Pt3TeS3Se2 (P3m1, no. 156), O_{S} center (site 1 of 3), 1/12 substitution
functional: rVV10
density of states within about 0.4 eV of the Fermi level: 0.248 states/eV per atom

PtPd9Au2 (P4/mmm), neutral Au vacancy, 24-atom cell
functional: HISS
density of states within about 0.4 eV of the Fermi level: 0.930 states/eV per atom

zirconium monotelluride (P-6m2, no. 187), Na_{Zr} center, doped with 6.25% sodium
functional: DFT-PBEsol
density of states within about 0.4 eV of the Fermi level: 0.457 states/eV per atom

Hf2CrRh (P4/mmm, no. 123)
functional: DFT-PBEsol
density of states within about 0.4 eV of the Fermi level: 0.806 states/eV per atom
spin polarisation near the Fermi level: -32.12 %
largest spin moment on one atom: 1.041 μB